Computed values

* strontium magnesium bismuth hydride SrMgBiH in R-3m: DFT-PBEsol formation energy -0.58 eV per atom
* TaRh2Ir in P4/mmm: DFT-PBEsol phonon-limited resistivity at 300 K along the best direction 7.71 μΩ cm, ratio of the highest to the lowest resistivity by direction 1.08, phonon-limited resistivity at 77 K by Ziman's formula 1.04 μΩ cm, rise of the phonon-limited resistivity with temperature at 300 K 0.37 % per K, Drude lifetime of the electrons at 300 K 19.9 fs, plasma energy in PBEsol 5.51 eV
* NaBrO2 in P2_1/c: hybrid DFT (HSE06) computed least direct gap 3.67 eV
* Tl2Po2O5 in I-4m2: r²SCAN+rVV10 formation energy -0.87 eV per atom
* intermetallic SrMn2Bi2 in P-3m1: hybrid DFT (HSE06) computed least direct gap 1.02 eV
* LiSrAs in Pnma: r²SCAN+rVV10, averaged at 300 K mean hole mass 0.48 mₑ
* sodium lead antimonide Na5PbSb in Cm: PET-OMAD, harmonic (on a structure that the potential relaxed and DFT didn't) lowest optical phonon at Γ (negative if imaginary) by a learned potential 44 cm⁻¹, highest phonon at Γ without the LO shift by a learned potential 180 cm⁻¹, lowest phonon among the waves that double the cell (negative if imaginary) by a learned potential 24 cm⁻¹, most imaginary phonon (negative, or 0 if there is none) by a learned potential 0 cm⁻¹, top of the phonon spectrum by a learned potential 187 cm⁻¹, mean phonon frequency by a learned potential 106 cm⁻¹
* lanthanum actinium telluride La3AcTe2 in I4mm: anisotropic Eliashberg theory in PBEsol superconducting temperature by anisotropic Eliashberg theory 4.3 K
* Nb5N7 in C2/m: DFT (r2SCAN) share of sunlight that a flat surface absorbs 48 %, transmittance of daylight through a film 200 nm thick 0.0 %
* lithium bismuth copper chloride Li2BiCuCl6 in R3: r²SCAN+rVV10 density 3.79 g/cm³, energy above competing phases 26 meV/atom, cohesive energy 3.22 eV/atom
* scandium aluminum silicide Sc2AlSi2 in P4/mbm: DFT-PBEsol rise of pressure for each kelvin at fixed volume and 300 K by PBEsol 3.33 MPa/K
* intermetallic ThSn2 in Cmcm: DFT-PBEsol product of λ and the phonons' mean square energy 36 meV², logarithmic mean energy of the phonons that couple 11.1 meV
* copper zirconium telluride Cu3Zr5Te12 in P-3m1: DFT (r2SCAN) density 6.03 g/cm³, energy above competing phases 24 meV/atom, cohesive energy 4.18 eV/atom, states at Fermi level 0.24 per eV per atom
* gallium nitride GaN: r²SCAN, of the electrons alone, at long wavelengths refractive index 2.329, birefringence 0.034; vs measured: refractive index 2.5 (wurtzite)
* LaOs2Ge2 in I4/mmm: r²SCAN+rVV10 volume 18.7 Å³ per atom
* SrIn2O4 in Fd-3m: DFT (r2SCAN) formation energy -2.18 eV per atom
* WLiO2N in Cc: r²SCAN+rVV10 computed least direct gap 2.32 eV
* indium tin iodide InSn2I5 in I4/mcm: r²SCAN+rVV10 volume 36.6 Å³ per atom
* NaLi3SiO4 in I41/a: r²SCAN, of the electrons alone, at long wavelengths refractive index 1.581, birefringence 0.008
* TaLaON2 in C2: r²SCAN, of the electrons alone, at long wavelengths refractive index 2.990, birefringence 0.289
* Ti3K5O6F5 in P2_1: r²SCAN+rVV10 least principal strain coefficient in a field along the polar axis -48.3 pC/N, largest piezoelectric shear coefficient 72.3 pC/N, largest coupling of a shear thickness vibration 14.8 %
* LiAlC2N4 in C2/c: DFT (r2SCAN) volume 9.9 Å³ per atom
* scandium titanium nitride ScTi2N3 in P-3m1: DFT (r2SCAN) volume 10.0 Å³ per atom
* TaI2Br2 in Immm: r²SCAN with independent particles and optB86b-vdW's gap, at long wavelengths long-wave birefringence by independent particles 0.271, long-wave refractive index by independent particles 2.70